Calculated properties

Compound & Space group & Case & Method & Remark & Only stable charge [e] \\
\hline
ordered In0.25Al0.75P & P-43m, cubic & cerium atom occupying an aluminum lattice site, alloy with an ordered atomic arrangement & hybrid DFT (HSE06) & not checked against measurements & 0.00 \\
ordered Ga0.25Al0.75P & P-43m, cubic & scandium atom occupying a gallium lattice site, alloy with an ordered atomic arrangement & r2SCAN with HSE06 band edges & - & 0.00 \\